Simulation summary

tetragonal InBN2 [No. 115]
functional: PBEsol
direction-averaged lattice contribution to the thermal conductivity at 300 K: 38.48 W m-1 K-1
κ_lat ⊥ c at 300 K: 41.75 W m-1 K-1
lattice thermal conductivity κ_L along c at 300 K: 31.93 W m-1 K-1
isotropic average of the lattice thermal conductivity tensor at 300 K in the absence of isotopic disorder: 38.82 W m-1 K-1

monoclinic Cs2Cd2SPo2 [No. 12], +3% uniaxial strain along [001]
functional: PBEsol
remark: without LO-TO splitting
highest-frequency Γ mode without LO–TO splitting: 313 cm-1

tetragonal Sb3Al2N5 [No. 119], on the lattice of In3Al2N5
functional: TASK
electronic DOS in a window of about ±0.2 eV centered on the Fermi energy: 0.328 states/eV per atom

Ag2CdZn3Ga2S8 [P1]
functional: r2SCAN
mean electronic dielectric constant ε_∞: 5.741
zero-frequency electronic refractive index (directional average): 2.396

monoclinic MgAs2O6 [No. 12]
functional: r2SCAN
calculated direct band gap: 3.548 eV

hexagonal LaIr3Cu2 [No. 191]
functional: PBEsol
electronic DOS in a window of about ±0.2 eV centered on the Fermi energy: 0.787 states/eV per atom
G_Hill: 84.35 GPa
Young's modulus (Voigt–Reuss–Hill average): 222.3 GPa
C11: 317.2 GPa
C12: 173.8 GPa
C13: 127.7 GPa

K5RbOTe2 [I4mm]
functional: r2SCAN+D3(BJ)-ATM
V/N: 33.4 Å³/atom

rhombohedral NaYSeTe [No. 160]
functional: mBEEF
electron effective mass: 0.54 m0